First-principles data

WC+SOC run on LaPt3 (Pm-3m) (remark: doubtful) finished: average electron speed at the Fermi level = 3.827 10⁵ m/s
DFT-PBEsol run on alpha-tantalum hemicarbide (P-3m1, #164), -0.8% biaxial strain in the (11-20) plane (remark: doubtful) finished: average electron speed at the Fermi level = 4.101 10⁵ m/s